Calculated properties

compound  symmetry  system  method  remark  result
La2IrRhB2N2(001) surface  P-4m2, tetragonal  film thickness 15.0 Å  r2SCAN meta-GGA  -  electronic density of states near the Fermi level (within about 0.2 eV) 0.228 states/eV per atom
Hf-Zr-Ag compound HfZrAg  I4mm, tetragonal  (100) face, film thickness 6.4 Å  r2SCAN+D3(BJ)-ATM+SOC  -  electronic density of states near the Fermi level (within about 0.2 eV) 1.129 states/eV per atom
Zr-Au-Ga compound ZrAu2Ga  Fm-3m, cubic  (110) face, film thickness 9.3 Å  DFT (PBEsol)  -  electronic density of states near the Fermi level (within about 0.2 eV) 0.680 states/eV per atom
Fr2NbBr6 (francium niobium bromide)  Fm-3m, cubic  (110) face, film thickness 15.2 Å  HSE06 hybrid DFT  -  electronic density of states near the Fermi level (within about 0.2 eV) 0.574 states/eV per atom
L12 CoPt3(111) surface  -  film thickness 8.8 Å  r2SCAN meta-GGA  doubtful  electronic density of states near the Fermi level (within about 0.2 eV) 0.942 states/eV per atom; DOS spin polarization near EF -22.74 %
YScAu2Ge2 (yttrium scandium gold germanide)  P3m1, trigonal  (11-20) face, film thickness 4.4 Å  rMS-RPBEl  -  electronic density of states near the Fermi level (within about 0.2 eV) 0.325 states/eV per atom
Co-Ni compound Co4Ni  C2/m, monoclinic  (100) face, film thickness 10.6 Å  PBEsol+SOC  -  electronic density of states near the Fermi level (within about 0.2 eV) 1.140 states/eV per atom; highest spin magnetic moment among all atomic sites 1.811 μB; magnitude of the largest atomic orbital magnetic moment 0.112 μB
La2RhAs2 (lanthanum rhodium arsenide)  P63/mmc, hexagonal  (11-20) face, film thickness 6.4 Å  rev-vdW-DF2  -  electronic density of states near the Fermi level (within about 0.2 eV) 0.860 states/eV per atom
Ti-Pd compound TiPd7  I4/mmm, tetragonal  (100) face, film thickness 3.9 Å  DFT (PBEsol)  -  electronic density of states near the Fermi level (within about 0.2 eV) 1.010 states/eV per atom
Rh5Ge3 (rhodium germanide)  Pbam, orthorhombic  (100) face, film thickness 5.4 Å  DFT (PBEsol)  -  electronic density of states near the Fermi level (within about 0.2 eV) 0.882 states/eV per atom
Pd3Ni  P63/mmc  (0001) surface, 8.8 Å film  DFT (PBEsol)  -  electronic density of states near the Fermi level (within about 0.2 eV) 1.893 states/eV per atom; DOS spin polarization near EF -63.83 %; highest spin magnetic moment among all atomic sites 0.978 μB
V-Mo compound V2Mo  I4/mmm, tetragonal  (110) face, film thickness 12.8 Å  r2SCAN+SOC  -  electronic density of states near the Fermi level (within about 0.2 eV) 1.118 states/eV per atom
TaNiSi (tantalum nickel silicide)  R-3m, rhombohedral  -  HSEsol  -  electronic density of states near the Fermi level (within about 0.2 eV) 0.393 states/eV per atom
GdFe2B2 (gadolinium iron boride)  I4/mmm, tetragonal  (100) face, film thickness 7.2 Å  HSE06 hybrid DFT  -  electronic density of states near the Fermi level (within about 0.2 eV) 0.149 states/eV per atom; DOS spin polarization near EF 96.96 %; highest spin magnetic moment among all atomic sites 6.968 μB
Ru-Co-Ni-Al compound Ru3CoNiAl5  P4mm, tetragonal  (110) face, film thickness 4.2 Å  BEEF-vdW  -  electronic density of states near the Fermi level (within about 0.2 eV) 1.033 states/eV per atom; DOS spin polarization near EF -22.18 %; highest spin magnetic moment among all atomic sites 1.156 μB
Mo-Ru-Al compound MoRuAl  I4mm, tetragonal  (110) face, film thickness 10.4 Å  HSE06 hybrid DFT  -  electronic density of states near the Fermi level (within about 0.2 eV) 0.419 states/eV per atom
Ag3Al  C2/c  (001) surface, 11.7 Å film  r2SCAN+D3(BJ)  -  electronic density of states near the Fermi level (within about 0.2 eV) 0.286 states/eV per atom
Ag2ClF2(001) surface  Fddd, orthorhombic  film thickness 4.7 Å  MS-PBEl  -  electronic density of states near the Fermi level (within about 0.2 eV) 0.431 states/eV per atom
Ir5Pt  P4/mmm  (110) surface, 7.7 Å film  r2SCAN meta-GGA  doubtful  electronic density of states near the Fermi level (within about 0.2 eV) 1.400 states/eV per atom
Sc-Zn-Sn compound Sc2Zn2Sn  P4/mbm, tetragonal  (100) face, film thickness 6.8 Å  DFT (PBEsol)  -  electronic density of states near the Fermi level (within about 0.2 eV) 0.751 states/eV per atom
TiPtSi2  Pmn21  (010) surface, 11.1 Å film  BEEF-vdW  -  electronic density of states near the Fermi level (within about 0.2 eV) 0.755 states/eV per atom
Ca-Ru-Ga compound CaRuGa2  Pnma, orthorhombic  (100) face, film thickness 11.0 Å  DFT (PBEsol)  -  electronic density of states near the Fermi level (within about 0.2 eV) 0.549 states/eV per atom
Hf4NbC2N3(010) surface  Cm, monoclinic  film thickness 9.0 Å  r2SCAN+D3(BJ)  -  electronic density of states near the Fermi level (within about 0.2 eV) 0.308 states/eV per atom
Sr-Ag-Cu compound SrAgCu  P-6m2, hexagonal  (11-20) face, film thickness 6.7 Å  DFT-LDA  doubtful  electronic density of states near the Fermi level (within about 0.2 eV) 0.362 states/eV per atom
Ba-Sr-Ca compound Ba2Sr6Ca  C2/m, monoclinic  (110) face, film thickness 10.8 Å  WC  -  electronic density of states near the Fermi level (within about 0.2 eV) 1.546 states/eV per atom
Pd8InAl2  C2/m  (100) surface, 19.3 Å film  DFT (PBEsol)  -  electronic density of states near the Fermi level (within about 0.2 eV) 0.431 states/eV per atom
ScPdSi  -  (11-20) film, about 11 Å thick (on the ordered crystal's own axes), with Au for the outermost Pd  HSE06 hybrid DFT  -  electronic density of states near the Fermi level (within about 0.2 eV) 0.391 states/eV per atom
Ca-Zn-Al-Sn compound Ca3ZnAl3Sn2  P-62m, hexagonal  -  SCAN+rVV10  -  electronic density of states near the Fermi level (within about 0.2 eV) 0.372 states/eV per atom
La2FeCoCGe2(010) surface  Cm, monoclinic  film thickness 8.0 Å  DFT-LDA  -  electronic density of states near the Fermi level (within about 0.2 eV) 0.834 states/eV per atom
VMnFeGa  F-43m  (110) surface, 8.0 Å film  r2SCAN+rVV10  doubtful  electronic density of states near the Fermi level (within about 0.2 eV) 0.615 states/eV per atom; DOS spin polarization near EF -10.55 %; highest spin magnetic moment among all atomic sites 3.952 μB
Ti-Al compound Ti2Al3  I4/mmm, tetragonal  (100) face, film thickness 5.6 Å  HSE06 hybrid DFT  -  electronic density of states near the Fermi level (within about 0.2 eV) 0.550 states/eV per atom
PtSe4 (platinum selenide)  P21/c, monoclinic  -  TM  -  electronic density of states near the Fermi level (within about 0.2 eV) 0.291 states/eV per atom